Iron at the iridium position (FeIr) in IrPt2 (P-3m1, #164) (1 in 9) was studied in LDA, where its density of states within about 0.4 eV of the Fermi energy equals 1.355 states/eV per atom, its near-E_F spin polarization equals 1.68 %, its total spin magnetic moment of the cell equals 4.075 μB and its largest atomic spin magnetic moment equals 2.867 μB.
Within GAM, gold at the palladium position (AuPd) (site 2 of 4) in Al2NbPd9 (P4/mmm, #123) (1 in 36) (remark: doubtful) is found to have a density of states within about 0.4 eV of the Fermi energy of 0.366 states/eV per atom.
Ba3GaO5 (I4/mcm, #140) was studied in OFR2, where its density of states within about 0.4 eV of the Fermi energy equals 1.056 states/eV per atom.
Within vdW-DF-cx, Al2Ge4La2Sr (Cm, #8) is found to have a density of states within about 0.4 eV of the Fermi energy of 0.470 states/eV per atom.